Simulation summary

Task: estimate the PBEsol ΔSCF on r²SCAN+rVV10 geometries result for an O atom (bonded to Ru, and to Zn of the surface) of intact adsorbed RuO4 on bare amorphous InGaZnO4 (coverage 0.86 per nm²) (remark: not checked against measurements; one small patch, and a learned potential made the glass; less sure, as electrons probably drifted into a level that the hole pulls down).
Answer: core-level O 1s binding-energy shift (relative to O bonded to Ru in gaseous RuO4) -2.59 eV